DFT results

1. NbMoCN in P3m1: PW91 (remark: doubtful: it includes the strain energy of another functional's geometry) formation energy from the elements -0.6 eV atom⁻¹
2. MoS6Sn2 in R-3, No. 148, free-standing 2D crystal, 1 monolayer: PET-OMat-S (machine-learned potential) (remark: doubtful: it includes the strain energy of another functional's geometry) formation energy from the elements -0.4 eV atom⁻¹
3. WMoTe4 in Pm: PBE+D3(BJ) formation energy from the elements -0.2 eV atom⁻¹
4. Al2GaInO6 in R3, No. 146: MS2 (remark: doubtful: it includes the strain energy of another functional's geometry) formation energy from the elements -2.4 eV atom⁻¹